DFT results

Crystal; Space group; Case; Method; Remark; Result
tetragonal (P42/nmc) Hf0.5Zr0.5O2 with Ti on 6.25% of the cation sites; -; stress-free, one quasi-random Hf15Zr15Ti2O64 cell; LDA; the same calculation in r2SCAN+rVV10 missed its lab check; energy difference from the polar Pca2_1 phase, E − E(Pca2_1) 34.5 meV per formula unit
O vacancy in the vicinity of the a-SiO2/a-Al2O3 interface; -; 1.7 Å from interface 1 in a-SiO2, coordinated by 2 Si, E_F at the a-Al2O3 VBM, chemical potential referenced to O2 molecules; HISS; "one site in one model; not checked against measurements"; "ΔH_f (q = +1) 2.20 eV; ΔH_f (q = 0) 5.27 eV"
Si(111)–CH3 (one Si–CH3 bond on each surface Si); -; O atom (bonded to 2 Si of the surface) of reacted H2O2 (split into H2O (with no bond to the surface) and O (on Si)), at a coverage of 0.87/nm²; r²SCAN on r²SCAN+rVV10 geometries; other products may be lower; "atoms-in-molecules (AIM) charge on O in the ground state -1.65 e; Bader charge on O in the core-hole state, including the charge of the hole -0.98 e; screening electrons gained by the adsorbate with the core hole (Bader count, which overstates charge transfer) 0.32"
CHCHCHCHCHCH* on Cu(111); -; -; RPBE//rev-vdW-DF2; the same calculation in rev-vdW-DF2 missed its lab check; ΔE_form (ref. CH4(g) and H2(g)) 10.00 eV
β-Ga2O3; C2/m, #12; C_i defect, charge +4, atom: Ga with 6 O at 1.84 to 2.36 Å, 2.6 Å from the defect; PBEsol ΔSCF on r²SCAN geometries; such values missed their lab check, which had only other elements; "Ga 2p binding energy shift with respect to the corresponding site in the pristine bulk 2.21 eV; Ga 2p XPS chemical shift vs. the mean of all gallium sites in the defect-free crystal 2.14 eV"
the reaction CH2OH* → HCHO* + H* on Si-terminated C54-TiSi2(111); -; -; optB88-vdW//rev-vdW-DF2; not checked against measurements; ΔE_r (each adsorbed species calculated separately) -0.62 eV
Pb-alloyed RP Sr2TiO4 (1 Sr → Pb per 4 f.u.); -; stress-free, space group Cm, the ideal Ruddlesden-Popper cell's axes a ≤ b; PBEsol on r²SCAN+rVV10 geometries; not checked against measurements; "mean Born dynamical charge of titanium in the a direction 7.05 e; average Born effective charge of Ti along the b axis 6.95 e; avg. Ti Born effective charge (BEC, cc component) 5.19 e; mean Born dynamical charge of oxygen in the a direction -3.02 e; average Born effective charge of O along the b axis -2.99 e; avg. O Born effective charge (BEC, cc component) -2.72 e"
additional C atom in a-W2N; -; individual cell, highest-lying saddle on the easiest path for long-range transport, local environment: W at 1.92, 1.99, 2.01 Å; r2SCAN; "a learned potential made the glass; no mode is imaginary here, as the unstable one also moves the host"; "vibrational frequency ν_min of C (lowest of 3 modes, fixed host) 94 1/cm; C local vibrational mode (LVM) frequency (middle of three, fixed host) 615 1/cm; highest of the three C vibrational frequencies with host atoms fixed 855 1/cm"
reaction Mo((CH3)3CN)2(N(CH3)2)2* → Mo(CH3C(CH2)(CH3)N)((CH3)3CN)(N(CH3)2)2* + H* on Mo(110) precovered with 1.1 (CH3)3CN per nm²; -; A = 1.75 nm²; rev-vdW-DF2; "this method missed its lab check on clean surfaces' barriers; an adsorbed state may be short-lived"; forward barrier E_a,fwd, referenced to the adsorbed reactant 0.82 eV
a parallel bilayer of MoS2 sliding from AbA BcB to AbA CaC stacking; -; at +1% biaxial strain, sites lettered from the bottom, anions in capitals; optB86b-vdW; not checked against measurements; "fixed lattice constant (a = (1 + ε)a_monolayer at the applied strain ε) 3.193 angstrom; change in the electrostatic potential offset (upper vacuum plateau minus lower) 125.5 mV; reversible 2D polarisation P_⊥ (half the absolute change in perpendicular dipole moment per unit area) 0.555 pC/m; 2D elastic coefficient C11 for an individual layer 128.9 N/m; 2D elastic coefficient C12 for an individual layer 30.7 N/m"
the reaction Ir(EtCp)(chd)* + O* → Ir(EtCp)* + cyclo[CH(O)CHCH2CH2CHCH]* on Ir(211); -; chd: 1,3-cyclohexadiene; RPBE//rev-vdW-DF2; this method puts whole depositions too far uphill; ΔE_r (each adsorbed species calculated separately) -0.20 eV
aqueous [CoCl2(H2O)4]⁺; -; octahedral, singlet; ωB97M-V/SMD//B3LYP-D4 with 12 explicit outer waters; -; sum of IAO charges on the outer-shell water molecules 0.60 e
the gas-phase dissociation Li(MeCp) → Li + MeCp; -; -; CCSD(T)//ωB97X-D3(BJ); not checked against measurements; 0 K bond dissociation energy 3.56 eV
fluorine interstitial defect in a-In-Zn-O, In/Zn = 1/5; -; site occupied as fluoride at defect charge -1, F shared by two Zn cations 1.98 and 1.98 Å away, electron chemical potential at the CBM, ½F2 reference state; HISS; "a learned potential made the glass; not checked against measurements; one site in one model"; charged-state formation energy (q = -1) -3.88 eV
gaseous Mo(NtBu)2(NEtMe)2; -; -; PBE0-D3(BJ); -; "closest Mo-N separation between the central atom and its ligands 1.739 angstrom; upper end of the range of central Mo to ligand N distances 1.959 angstrom; intrinsic atomic orbital charge on the central Mo 1.40 e; QTAIM charge on the central Mo 2.31 e"
low-density a-InGaZnO4 (ρ = 5.53 g/cm³); -; 24 In atoms, quenched sample no. 5, free of defects; r2SCAN; "such values missed their lab check, which had only other elements; a learned potential made the glass"; "mean absolute ¹¹⁵In quadrupolar coupling constant C_Q over all sites 202 MHz; mean indium-115 quadrupolar coupling magnitude C_Q for the 12 atoms with 5 oxygen nearest neighbours 220 MHz; mean indium-115 quadrupolar coupling magnitude C_Q for the 11 atoms with 6 oxygen nearest neighbours 175 MHz"
amorphous Ga-Zn oxide (Ga:Zn = 5:1); -; "Ga atom (neighbours O at 1.88, 1.90 and 1.90 Å; nearest metal Ga at 2.83 Å; 1.98 Å from the defect) with the most spin in its sphere at an O vacancy (charge +1; the missing O was bonded to 3 Ga; nearest metals Ga at 2.0 Å, Ga at 2.4 Å, Ga at 2.5 Å, Ga at 3.1 Å and Zn at 3.5 Å)"; r2SCAN; "a learned potential made the glass; this form is never the stable one in HSE06"; "integrated s spin density within the atom's PAW sphere 0.194 electrons; spin-up minus spin-down p occupancy of the atom's PAW sphere 0.133 electrons; on-site d spin population (PAW sphere) 0.001 electrons"
gas-phase ion-pair formation e⁻ + SiF2(NEtMe) → SiF2⁻ + NEtMe⁺ (rearranged) + e⁻; -; -; B2GP-PLYP-D3(BJ)//ωB97X-D3(BJ); not checked against measurements; thermochemical reaction threshold ΔE(0 K) 6.98 eV
amorphous multicomponent oxide with In, Ga and Zn cations in a mole ratio of 4:2:3; -; 32 In atoms, quenched sample no. 5, free of defects; r2SCAN; "not checked against measurements; a learned potential made the glass"; "SD over atoms of the In 1s chemical shift (initial state) 0.26 eV; minimum initial-state In 1s binding energy shift relative to the mean -0.65 eV; maximum initial-state In 1s binding-energy shift relative to the mean over these atoms 0.56 eV"
amorphous indium gallium zinc oxide (In:Ga:Zn = 1:1:4 in atomic ratio) with interstitial hydrogen; -; N = 156 atoms, sample 2; HISS; "a learned potential made the glass; not checked against measurements"; "thermodynamic transition level (+1/-1) below E_C (most favorable site per charge state, only hydride configurations at q = -1) -0.68 eV; CTL (+1/-1) depth from the CBM, most stable site at each charge -0.58 eV"
amorphous-state HfF4; -; ligand transfer F* + Al(CH3)3 → CH3* + AlF(CH3)2, which hands CH3 to a top Hf atom (originally bonded to 6 F), cell area 1.39 nm²; ωB97M-V//r²SCAN+rVV10; "r2SCAN+rVV10 missed its lab check on barriers; a higher saddle may lie on the way; a lower path may exist; one site of one small amorphous model"; "reaction barrier with respect to the adsorbed reactant -0.01 eV; energy of the TS referenced to the separated reactants -1.44 eV; transition-state energy relative to the adsorbed products 0.18 eV; overall barrier height with desorption, max(E_j − E_i) for state j after state i 1.81 eV"
an isolated pair of neutral Se and Mo atoms; -; lowest electronic state found; scalar-relativistic r²SCAN; -; "highest occupied molecular orbital energy at a separation of 1.3 Å -3.78 eV; highest occupied molecular orbital energy at a separation of 1.4 Å -4.26 eV; highest occupied molecular orbital energy at a separation of 1.5 Å -4.35 eV; highest occupied molecular orbital energy at a separation of 1.6 Å -4.38 eV; highest occupied molecular orbital energy at a separation of 1.8 Å -3.73 eV; highest occupied molecular orbital energy at a separation of 2 Å -4.10 eV"
the gas-phase ion-pair formation e⁻ + ZrMeCl3 → ZrMeCl2⁺ + Cl⁻ + e⁻; -; -; CCSD(T)//ωB97X-D3(BJ); not checked against measurements; thermochemical reaction threshold ΔE(0 K) 8.94 eV
pristine ruthenium (0001) substrate; -; "O atom (in CO; bonded to C) of the adsorbed product of the step Ni(CO)4 → Ni(CO)3* + CO*, at a coverage of 0.99/nm²"; r²SCAN ΔSCF on r²SCAN+rVV10 geometries; "its lab check passed, but had no case like this; the product may have lower forms"; O 1s core-level binding energy relative to E_F (calibrated against one experimental peak) 531.68 eV
the reaction (CH3)2NNH2* → CH3N(CH3)NH* + H* on N/Ti-terminated TiN(100); -; -; RPBE//rev-vdW-DF2; not checked against measurements; ΔE_r (each adsorbed species calculated separately) 0.23 eV
wz-AlN with a cation-site Y concentration of 16.7%; -; (0001) thin film under -2% biaxial strain, one quasirandom Al40Y8N48 supercell; HSE06 on r²SCAN+rVV10 geometries; this method missed its lab check; calculated bandgap energy (counting any defect levels) 4.70 eV
t-Hf0.5Zr0.5O2 (112) slab in vacuum (P42/nmc, 8 cation layers); -; planes indexed in a 3.6 × 3.6 × 5.2 Å lattice, alternating hafnium and zirconium planes, oxygen adatoms bound as peroxide at 1 per 37 Å² on each face; r²SCAN+rVV10; "not checked against measurements; rough"; triplet–singlet energy difference (positive when the singlet is lower) 4.0 eV
solid Ru(C5H4F)2 (C5H4F has SMILES Fc1cc[cH-]c1); -; molecular crystal, space group P21/c, 4 formula units per primitive cell, hypothetical packing copied from the Fe analogue; r²SCAN-D4//rev-vdW-DF2; the same calculation in rev-vdW-DF2 missed its lab check on differences between like compounds; "static-lattice sublimation energy 91.7 kJ mol⁻¹; enthalpy change on sublimation at 298 K 85.8 kJ mol⁻¹; D4 term of the sublimation energy excluding zero-point and thermal effects 50.3 kJ mol⁻¹"
Mg2Ir5AlB2; P4/mbm, #127; geometry optimized at the r²SCAN level; HSE06 + Boltzmann transport with a constant relaxation time; "the same calculation in r2SCAN missed its lab check on Hall coefficients for a constant mean free path; a component's sign depends on the scattering that is assumed; so anisotropic that a polycrystal's value can lie far from the mean"; "low-field ordinary Hall constant at 295 K for a field applied along the a direction (positive if hole-like) 2.93 ×10⁻¹⁰ m³/C; initial slope dρ_H/dB of the ordinary Hall resistivity at 295 K for B ∥ c (negative if electron-like) 5.13 ×10⁻¹⁰ m³/C; orientation-averaged normal Hall coefficient at 295 K (low field, negative for n-type conduction) 3.67 ×10⁻¹⁰ m³/C"
an O vacancy with added NH near the interface of amorphous SiO2 on amorphous InGaZnO4 (model 2); -; 1.3 Å into the amorphous InGaZnO4 from interface 2; HISS; "one site in one model; a lower structure may be missing; includes a wider rearrangement of the stack; its depth differs with its charge; not checked against measurements"; E_b (positive if bound) relative to an isolated NH radical at fixed charge +2 1.62 eV
monoclinic Hf0.5Zr0.5O2, space group P21/c, with La on 12.5% and Ta on 12.5% of cation sites; -; relaxed lattice parameters and positions (zero stress), one Hf12Zr12La4Ta4O64 SQS, no configurational averaging; r²SCAN+rVV10; -; "average Born effective charge of La 4.30 e; average Born effective charge of Hf 5.24 e; average Born effective charge of Zr 5.30 e; average Born effective charge of Ta 6.29 e; average Born effective charge of O -2.64 e"
amorphous Al2O3 surface with an OH density of 7.2 nm⁻²; -; "tricarbonyl(trimethylenemethane)ruthenium adsorbed on a full inhibitor layer of (dimethylamino)trimethylsilane (bound by SiMe3(NMe2) + H* → SiC3H9* + C2H7N; 2.7 per nm²), at a gas pressure of 10 Pa, in a 1.11 nm² simulation cell"; transition-state theory on HSE06-D3(BJ)//r²SCAN+rVV10; "not checked against measurements; one patch of a glass that a learned potential made; the slab has a lower form; with estimated vibrations"; base-10 logarithm of the equilibrium fractional coverage of the intact adsorbate at 250 °C, without reactions -7.7